α-tin monoxide, yttrium–potassium defect pair (Y_Sn–K_Sn), charge 0, atom: O with 2 Sn at 2.14 to 2.15 Å, 1 Y at 2.15 Å and 1 K at 2.65 Å, 2.1 Å from the defect
functional: PBEsol ΔSCF on r2SCAN geometries
remark: such values missed their lab check
O 1s core-level shift (CLS) referenced to the ideal bulk crystal: -0.34 eV

amorphous Ga-Zn oxide (Ga:Zn = 1:1), O atom (neighbours Ga at 1.82 Å (which has 4 O), Ga at 1.83 Å (4 O), Zn at 1.93 Å (4 O)), defect-free, quenched sample 5
functional: HSE06 ΔSCF on r2SCAN geometries
remark: not checked against measurements; a learned potential made the glass
O 1s XPS binding energy shift vs. the mean over O atoms in the defect-free film: 0.26 eV

amorphous In-Ga-Zn oxide (In:Ga:Zn = 5:1:6), O atom (neighbours In at 2.09 Å (which has 5 O), Zn at 2.15 Å (4 O), Zn at 2.16 Å (5 O), In at 2.26 Å (6 O)), defect-free, quenched sample 5
functional: r2SCAN ΔSCF
remark: not checked against measurements; a learned potential made the glass
O 1s XPS binding energy shift vs. the mean over O atoms in the defect-free film: 0.02 eV

amorphous Si₂N₂O surface bearing 1.7 NH₂, 3.4 OH and 3.4 NH nm⁻², O atom (in C2HF3O2; bonded to H and C; accepting an H bond from O) of reacted CF3COOH (inserted into a surface Si-N bond), areal coverage of 0.85 per square nanometer
functional: HSE06 ΔSCF on r2SCAN+rVV10 geometries
remark: not checked against measurements; one small patch, and a learned potential made the glass; the surface is metastable, as it has a lower form; other products may be lower
O 1s core-level shift with respect to the O atom bound to H and C in gaseous CF₃COOH: -2.63 eV

amorphous oxide of Ga and Zn in the atomic ratio 1:5, O atom (of a hydroxyl; neighbours Ga at 1.87 Å (which has 4 O), Zn at 2.16 Å (5 O); H at 0.971 Å; 0.97 Å from the defect) at interstitial H (charge -1; as a hydroxyl; nearest metals Ga at 2.3 Å, Zn at 2.6 Å, Zn at 2.7 Å, Ga at 2.7 Å and Ga at 3.4 Å)
functional: r2SCAN ΔSCF
remark: a learned potential made the glass; metals trap two of the electrons, and in HSE06 such forms are almost never as stable as charge +1; without the cell's charged background, about 0.2 eV higher per unit of positive charge
O 1s XPS binding energy shift vs. the mean over O atoms in the defect-free film: 1.00 eV

a-HfO₂/a-InGaZnO₄ stack, O atom (bonded to 3 Ga at 1.87 to 1.92 Å; 3.0 Å from the defect's centre; 4.6 Å into the amorphous InGaZnO4 from the other interface) at an O vacancy (charge +2; 6.5 Å into the amorphous InGaZnO4 from the interface) in a stack
functional: PBEsol ΔSCF on HSE06 geometries
remark: atoms' shifts narrowly missed their lab check; one small model of the interface
ΔBE(O 1s) vs. the interior mean of defect-free amorphous InGaZnO₄: 1.19 eV
initial-state term of the O 1s XPS chemical shift, measured from the mean peak position within the amorphous InGaZnO₄ layer of the model without the defect: 0.96 eV
core-hole relaxation contribution to the O 1s chemical shift vs. the defect-free a-InGaZnO₄ interior average: 0.23 eV

NH-terminated TiN(111) (1 ML of NH on the sites of the next N layer), O atom (bonded to H and C; accepting an H bond from N, donating an H bond to O) of intact adsorbed hexafluoroacetylacetone (enol), areal coverage of 1.08 per square nanometer
functional: PBEsol ΔSCF on r2SCAN+rVV10 geometries
remark: not checked against measurements; an idealized termination; a bond of the surface opens
core-level O 1s binding-energy shift (relative to O bonded to H and C in gaseous Hhfac, after adding the adsorbate-free surface's work function): -4.38 eV

amorphous mixed oxide of indium, gallium and zinc in the atomic proportions 3:1:2, O atom (neighbours Ga at 1.86 Å (which has 4 O), Ga at 1.89 Å (4 O), Ga at 1.98 Å (3 O); 3.29 Å from the defect) at an O vacancy (charge 0; the missing O was bonded to 2 In, 1 Ga and 1 Zn; nearest metals In at 1.7 Å, Ga at 1.8 Å, In at 2.7 Å, Zn at 2.7 Å and Ga at 3.6 Å)
functional: LAK ΔSCF on r2SCAN geometries
remark: not checked against measurements; a learned potential made the glass
O 1s XPS binding energy shift vs. the mean over O atoms in the defect-free film: 0.72 eV